Calculated properties

SrAc2S2H4 [I4/mmm, tetragonal] was studied in DFT-PBEsol, where its elastic-constant Debye temperature TD equals 320.0 K.
HfTa2MoC4 [C2/m, monoclinic] was studied in DFT-PBEsol, where its elastic-constant Debye temperature TD equals 592.7 K.
Nb2Cr3C2 [C2/m] was studied in DFT (r2SCAN), where its elastic-constant Debye temperature TD equals 634.4 K.
Within DFT (r2SCAN), PbCd3S4 [Cm] is found to have an elastic-constant Debye temperature TD of 168.2 K.
Within DFT-PBEsol, Mg2Pd5Al [Pbam, orthorhombic] is found to have an elastic-constant Debye temperature TD of 357.3 K.
Mg4La2IrRh [Amm2, orthorhombic] was studied in DFT-PBEsol, where its elastic-constant Debye temperature TD equals 239.4 K.
TaNb7N12 [Pm] was studied in PET-OMAD-S (machine-learned potential), where its elastic-constant Debye temperature TD equals 661.8 K.
Cs2Mg2KTlTe4 [Cm] was studied in DFT-PBEsol, where its elastic-constant Debye temperature TD equals 112.5 K.
HfTiS4 [P21] was studied in DFT-PBEsol, where its elastic-constant Debye temperature TD equals 349.1 K.
IrRhCo2Al4 [P4/mmm] was studied in MACE-MPA-0 (machine-learned potential), where its elastic-constant Debye temperature TD equals 508.8 K.
La2YScO6 [P-6m2, hexagonal] was studied in MACE-MPA-0+D3(BJ) (machine-learned potential), where its elastic-constant Debye temperature TD equals 348.2 K.
InGa3P3Sb [Pm, monoclinic] was studied in DFT-PBEsol, where its elastic-constant Debye temperature TD equals 324.0 K.
Y6P5As [C2/m, monoclinic] was studied in DFT-PBEsol, where its elastic-constant Debye temperature TD equals 418.2 K.
Within PET-OMAD-S (machine-learned potential), Zr2Nb3MoN6 [Amm2, orthorhombic] is found to have an elastic-constant Debye temperature TD of 632.4 K.
Within MACE-MPA-0 (machine-learned potential), Pd4SeS7 [R3, rhombohedral] is found to have an elastic-constant Debye temperature TD of 219.3 K.
Within DFT (r2SCAN), MoZr2N3 [P2_1/m, monoclinic] is found to have an elastic-constant Debye temperature TD of 531.4 K.
Within DFT-PBEsol, Zn2PbSnTe4 [P2/m, monoclinic] is found to have an elastic-constant Debye temperature TD of 175.4 K.
Cs2Rb2AgAuP2 [C2] was studied in hybrid DFT (HSE06), where its elastic-constant Debye temperature TD equals 122.1 K.
Within DFT-PBEsol, RuRh2Pt [I4/mmm] is found to have an elastic-constant Debye temperature TD of 479.1 K.
Y2LuAu5 [Amm2] was studied in PET-OMAD-S (machine-learned potential), where its elastic-constant Debye temperature TD equals 197.0 K.
CsRbAg6Te3S [Cm, monoclinic] was studied in MACE-MPA-0 (machine-learned potential), where its elastic-constant Debye temperature TD equals 113.0 K.
Within PET-OMat-S (machine-learned potential), Mg4SiGe [P4/mmm, tetragonal] is found to have an elastic-constant Debye temperature TD of 487.0 K.
Within DFT (r2SCAN), CaPdGa2Si [C2, monoclinic] is found to have an elastic-constant Debye temperature TD of 329.9 K.
Within hybrid DFT (HSE06), K3RbLi4Te4 [I4mm, tetragonal] is found to have an elastic-constant Debye temperature TD of 201.0 K.
Within PET-OMat-S (machine-learned potential), FeCoB2 [Amm2, orthorhombic] is found to have an elastic-constant Debye temperature TD of 746.6 K.
Within MACE-MPA-0 (machine-learned potential), Fe2Pd4Ni5 [C2/m, monoclinic] is found to have an elastic-constant Debye temperature TD of 390.6 K.
Au2Cu8Ge [C2/m] was studied in DFT-PBEsol, where its elastic-constant Debye temperature TD equals 262.8 K.
Cd2Zn4S3Se3 [Cm, monoclinic] was studied in Stillinger-Weber (force field), where its elastic-constant Debye temperature TD equals 296.4 K.
Ba2SnTe3 [P-3m1] was studied in DFT-PBEsol, where its elastic-constant Debye temperature TD equals 180.3 K.
CuTaVO6 [P1] was studied in PET-OMat-S (machine-learned potential) (remark: not the ground state), where its elastic-constant Debye temperature TD equals 411.2 K.
InGa3AlP5 [Cm, monoclinic] was studied in PET-OMat-S (machine-learned potential), where its elastic-constant Debye temperature TD equals 398.1 K.
Within DFT-PBEsol, WRu2Ir [Cmcm] is found to have an elastic-constant Debye temperature TD of 485.9 K.